InGaAl3As5 (Cm, no. 8) by SevenNet-l3i5 (machine-learned potential) => ΔHf -0.41 eV/atom
Y2Sc5InN8 (Cmmm) by PBEsol => ΔHf -1.70 eV/atom
Ni5Pd3Ag2Cu2In4 (Cm) by AM05 (remark: doubtful: it includes the strain energy of another functional's geometry) => ΔHf -0.15 eV/atom
orthorhombic GeS (Pnma, no. 62), two-dimensional crystal, 1 layer by PET-MAD-S 1.6 (machine-learned potential) (remark: doubtful: it includes the strain energy of another functional's geometry) => ΔHf -0.22 eV/atom